According to HSE06 on r²SCAN geometries, an O atom (bonded to 1 In, 1 Ga and 1 Zn; to 2 In, 1 Ga and 1 Zn without the defect; 1.71 Å from the defect) at interstitial H (charge -1; as a hydroxyl; nearest metals Zn at 2.4 Å, Zn at 2.5 Å, Zn at 2.6 Å, In at 2.6 Å and Ga at 2.8 Å) in amorphous InGaZnO4 (remark: such values missed their lab check; a learned potential made the glass; it may ionize in a larger cell; metals trap two of the electrons, and in HSE06 such forms are almost never as stable as charge +1) has a quadrupole coupling C_Q of ¹⁷O of 4.07 MHz.